Simulation summary

We ran r²SCAN50 on Cd8S6SeTe in R3m (-1% uniaxial strain along [0001]) and found that its atomic volume is 26.3 Å³/atom.